Computed values

Compound & Symmetry & Case & lab value & Theory & Computed band gap [eV] \\
\hline
CuPt-type Ga$_2$SbAs & - & - & GaAs0.5Sb0.5 (alloy, F-43m): band gap = 0.81 eV & optB88-vdW & 0.00 \\
barium yttrium protactinium oxide Ba$_2$YPaO$_6$ & Fm-3m & under 2.5 GPa & - & HSE06 hybrid DFT & 5.57 \\
hafnium tantalum molybdenum carbide HfTa$_2$Mo$_3$C$_6$ & Pm & shear strain of +1.8% between the [001] and [010] directions & - & DFT (PBE) & 0.00 \\
cubic strontium stannate & - & - & SrSnO3 (perovskite, Pnma): optical gap = 4.06 eV & HSEsol & 2.93 \\